Computed values

r2SCAN gives CoAg3Ti2Al2 [C222] an optical reflectivity at a wavelength of 589 nm of 52.91 %, an optical constant n at 589 nm of 3.039, an optical constant k at λ = 589 nm of 3.083, an optical constant n at 193 nm of 1.386 and an optical constant k at λ = 193 nm of 2.221.
HISS gives intermetallic ScGa [Cmcm, no. 63] a density of states within about 0.2 eV of the Fermi energy of 0.593 states/eV per atom and a ⟨v$_{F}$⟩ of 4.006 10⁵ m/s.
HSE06+D3(BJ) gives AlGa$_{2}$Se$_{3}$ (aluminum gallium selenide) [P$\bar{1}$, no. 2] a ΔH$_{f}$ of -0.71 eV per atom.
r2SCAN predicts that CrMoFe [Cmmm] (remark: doubtful) has a volume of 13.0 Å^3/atom.
HSEsol predicts that the (10$\bar{1}$0) facet of CdGa$_{2}$HfO$_{6}$ (cadmium gallium hafnium oxide) [P$\bar{3}$m1, no. 164] (thickness t = 8.9 Å) has an E$_{vac}$ − E$_{CBM}$ of 3.82 eV.
r2SCAN predicts that Li substituting for Ni in Ni2SiO4 [Fd-3m] (1 in 8) has an energy of substitution of -1.16 eV.
HISS gives Ti$_{3}$C$_{2}$Si [P6$_{3}$/mmc, no. 194] a density of states within about 0.4 eV of the Fermi energy of 0.242 states/eV per atom.
HSE06 predicts that intermetallic Ni$_{2}$Ga$_{2}$Al(11$\bar{2}$0) surface [P$\bar{3}$m1, no. 164] (thickness t = 4.0 Å) has a density of states within about 0.2 eV of the Fermi energy of 0.464 states/eV per atom.
PBEsol predicts that NaSr$_{4}$Ta$_{3}$O$_{12}$ (sodium strontium tantalum oxide) [Im$\bar{3}$m, no. 229] has a CBM effective mass of 0.72 m_e.
vdW-DF-cx gives a neutral Pt vacancy (site 3 of 3) in SrPt3 [R-3m] (36-atom cell, Pt-rich) (remark: doubtful: it includes the strain energy of another functional's geometry) a formation energy E$_{f}$ of 2.07 eV.
HSE06 predicts that substitutional Ge on the Al site (site 4 of 5) in GaAl$_{5}$P$_{5}$As [P3m1, no. 156] (1 out of 20) has a calculated gap between the highest occupied and lowest unoccupied levels of 0.000 eV.
HSE06 gives HfZrTiNi$_{4}$AsP$_{3}$ [Pm, no. 6] (remark: doubtful: it includes the strain energy of another functional's geometry) an alloy formation enthalpy from the Pm parent compounds HfZrTiNi$_{4}$As$_{4}$ and HfZrTiNi$_{4}$P$_{4}$ of -11.36 meV/atom.